Calculations on FePd2Rh (I-4m2, No. 119) with DFT-PBEsol yield a lowest zone-center optical phonon frequency (negative if imaginary) of 137.7 1/cm.
Calculations on Pb4Ga4GeS12 (P-421c, No. 114) (+2.4% (001) biaxial strain) with hybrid DFT (HSE06) yield a lowest zone-center optical phonon frequency (negative if imaginary) of 24.71 1/cm.
Calculations on CFN (I4mm, No. 107) with rVV10 yield a lowest zone-center optical phonon frequency (negative if imaginary) of 135.7 1/cm.
With DFT-PBEsol, we obtain for CoAu4Ni2Cu (P4mm, No. 99) a lowest zone-center optical phonon frequency (negative if imaginary) of 50.99 1/cm.
With DFT-PBEsol, we obtain for Pd2Sn3Pb (Pn-3m, No. 224) a lowest zone-center optical phonon frequency (negative if imaginary) of 54.86 1/cm.
With DFT (LDA), we obtain for Pd2CuSn (Fm-3m, No. 225) (fixed Ni2CuSn cell) a lowest zone-center optical phonon frequency (negative if imaginary) of 204.2 1/cm.
Calculations on C18H10Cl2 (P-1, No. 2) (pressure: 6 GPa) with HSE06+D3(BJ) (remark: doubtful: the cell isn't fully relaxed) yield a lowest zone-center optical phonon frequency (negative if imaginary) of 34.59 1/cm.
With DFT-PBEsol, we obtain for NbRuCoGa (F-43m, No. 216) a lowest zone-center optical phonon frequency (negative if imaginary) of 192.2 1/cm.
With r2SCAN+D3(BJ), we obtain for C5H5BrClN (Pca21) (at 1 GPa) a lowest zone-center optical phonon frequency (negative if imaginary) of 12.20 1/cm.
With SevenNet-0 (machine-learned potential), we obtain for Y3Ni2ZnAl3 (P-62m, No. 189) a lowest zone-center optical phonon frequency (negative if imaginary) of 92.87 1/cm.
Calculations on Pb4CdS5 (I4, No. 79) with PET-OMAD-S (machine-learned potential) yield a lowest zone-center optical phonon frequency (negative if imaginary) of 35.90 1/cm.
With DFT-PBEsol, we obtain for MgCd2Sn2S5 (R-3m, No. 166) a lowest zone-center optical phonon frequency (negative if imaginary) of 50.95 1/cm.
With PET-OMAD-S (machine-learned potential), we obtain for ordered In0.75Al0.25As0.5Sb0.5 (P3m1, No. 156) a lowest zone-center optical phonon frequency (negative if imaginary) of 28.59 1/cm.
With DFT-PBEsol, we obtain for USnO4 (I41/amd, No. 141) a lowest zone-center optical phonon frequency (negative if imaginary) of -87.27 1/cm.
Calculations on ZrNb5C4 (P3m1) with PET-OMAD-S (machine-learned potential) yield a lowest zone-center optical phonon frequency (negative if imaginary) of -53.27 1/cm.
Calculations on MnCo2Al3 (P4/mmm, No. 123) with DFT-PBEsol yield a lowest zone-center optical phonon frequency (negative if imaginary) of 168.1 1/cm.